Computed values

Calculations on CdHgSSe in Pmm2 with DFT-PBEsol yield a formation energy from the elements of -0.40 eV/atom.

Calculations on PtPdNi2Si4 in Pm with DFT (r2SCAN) (remark: doubtful: it includes the strain energy of another functional's geometry) yield a formation energy from the elements of -0.50 eV/atom.

Measurements on MoC (phase not stated) find a formation enthalpy of -28.5 kJ/mol (298.15 K). Calculations on MoC in P6_3/mmc with DFT (LDA) yield a formation energy from the elements of 0.02 eV/atom.

With DFT-PBEsol, we obtain for Al5PAs3Sb in R3m a formation energy from the elements of -0.37 eV/atom.

With PBE+U, we obtain for orthorhombic perovskite NaMnF3 a formation energy from the elements of -2.98 eV/atom.

Calculations on Mo3AlC2 MAX phase with PET-OMAD-S (machine-learned potential) yield a formation energy from the elements of -0.13 eV/atom.

With PET-OMat-S (machine-learned potential), we obtain for a sheet of MoSeTe a formation energy from the elements of -0.27 eV/atom.

With PET-OMat-S (machine-learned potential), we obtain for Co3Pt2Cu2 in I4/mmm a formation energy from the elements of -0.06 eV/atom.

Calculations on Pb2BiTaS6 in C2/m with PET-OMat-S (machine-learned potential) yield a formation energy from the elements of -0.53 eV/atom.

Calculations on Ti4NbN5 in R-3m with SevenNet-0 (machine-learned potential) yield a formation energy from the elements of -1.63 eV/atom.

Calculations on HfZr2GeO8 in Cm with SCAN (remark: doubtful: it includes the strain energy of another functional's geometry) yield a formation energy from the elements of -3.28 eV/atom.

With PET-OMat-S (machine-learned potential), we obtain for IrNi3GeSi3 in Pm a formation energy from the elements of -0.47 eV/atom.

Calculations on NaGaH4 in P4_2/nmc with DFT-PBEsol (remark: doubtful) yield a formation energy from the elements of -0.05 eV/atom.

Calculations on HfTiTe4 in Pc with PET-MAD-S 1.6 (machine-learned potential) yield a formation energy from the elements of -0.71 eV/atom.

Calculations on Hf2AlC3 in P-3m1 with revPBE (remark: doubtful: it includes the strain energy of another functional's geometry) yield a formation energy from the elements of -0.42 eV/atom.

With PET-OMAD-S (machine-learned potential), we obtain for Mg2ZnPb2 in P2/c (remark: doubtful: it relaxed to a cell whose proportions differ from the given one's by over 8%) a formation energy from the elements of 0.06 eV/atom.

Calculations on Al5Co2MnPtNi in Pm with PET-OMat-S (machine-learned potential) yield a formation energy from the elements of -0.60 eV/atom.

Calculations on Fe2PtNi2 in R-3m with DFT (LDA) (remark: doubtful: it includes the strain energy of another functional's geometry) yield a formation energy from the elements of 0.05 eV/atom.

Calculations on NbVN2 in Cm with rev-vdW-DF2 (remark: doubtful: it includes the strain energy of another functional's geometry) yield a formation energy from the elements of -1.37 eV/atom.

With PBE+U, we obtain for RbMnO2 in P1 a formation energy from the elements of -1.93 eV/atom.

With PBE+D3(BJ), we obtain for BaTl2 in P63/mmc a formation energy from the elements of -0.42 eV/atom.

With optB88-vdW, we obtain for NbSSe in P63mc a formation energy from the elements of -1.06 eV/atom.

With DFT (LDA), we obtain for Cd2GeSiO6 in R3 (remark: doubtful: it includes the strain energy of another functional's geometry) a formation energy from the elements of -1.98 eV/atom.

With DFT (r2SCAN), we obtain for ordered Hf0.2Ti0.8N in I4/m a formation energy from the elements of -1.97 eV/atom.